Computed values

cyclo[C(CH2CH3)(SiI)CHCHCHCH] adsorbed on Ni/Si-terminated NiSi(010) (axes b < a < c) | rev-vdW-DF2 (remark: some starts fell apart, so it may be short-lived) | shortest Si–Ni bond length between adsorbate and surface: 2.30 Å | shortest adsorbate-surface Si-Si bond length: 2.31 Å | shortest I–Si bond length between adsorbate and surface: 2.89 Å | shortest C–Ni bond length between adsorbate and surface: 2.19 Å | shortest C–Si bond length between adsorbate and surface: 1.93 Å | longest intra-adsorbate C-C bond length: 1.56 Å